Q: What does r²SCAN give for B1 Co2 in I4/mcm, No. 140?
A: The lowest of the three principal unscreened plasma energies is 3.86 eV and the lowest plasmon frequency is 23.78 eV.

Task: estimate the r²SCAN result for Ba1 Pt3 Si1 in P4mm, No. 99.
Answer: lowest of the three principal unscreened plasma energies 3.26 eV and lowest plasmon frequency 22.72 eV

Q: What does r²SCAN give for As2 Cs1 Rh2 in I4/mmm, No. 139?
A: The lowest of the three principal unscreened plasma energies is 1.36 eV, the lowest plasmon frequency is 21.10 eV and the bandwidth of hyperbolic dispersion is 0.13 eV.

Task: estimate the r²SCAN result for Mg1 Pt5 in Cmmm, No. 65.
Answer: lowest of the three principal unscreened plasma energies 3.82 eV and lowest plasmon frequency 21.92 eV

Q: What does r²SCAN give for Ru1 Si1 in C2/m, No. 12?
A: The lowest of the three principal unscreened plasma energies is 4.14 eV, the lowest plasmon frequency is 23.69 eV and the bandwidth of hyperbolic dispersion is 0.00 eV.

Q: What does r²SCAN give for Ir2 Ni3 in R-3m, No. 166?
A: The lowest of the three principal unscreened plasma energies is 5.30 eV and the lowest plasmon frequency is 21.58 eV.

Task: estimate the r²SCAN result for hcp Ir in P6_3/mmc, No. 194.
Answer: lowest of the three principal unscreened plasma energies 8.79 eV and lowest plasmon frequency 7.89 eV

Q: What does r²SCAN give for Ru5 Si4 Zn1 in P4/mmm, No. 123?
A: The lowest of the three principal unscreened plasma energies is 3.34 eV.